Computed values

crystal & system & theory & remark & EB(In 3d) − ⟨EB(In 3d, defect-free film)⟩ [eV] \\
\hline
InGaZnO4 (amorphous, low density, 5.53 g/cm³) & In atom (neighbours O at 2.13, 2.17, 2.17, 2.21 and 2.35 Å; nearest metal Zn at 3.06 Å; 2.86 Å from the defect) at interstitial H (charge +1; as a hydroxyl; nearest metals In at 2.6 Å, In at 2.6 Å, In at 2.7 Å, Ga at 2.8 Å and Ga at 2.8 Å) & LAK ΔSCF on r2SCAN geometries & not checked against measurements; a learned potential made the glass; includes a lasting rearrangement of the glass; without the cell's charged background, about 0.2 eV higher per unit of positive charge & 0.72 \\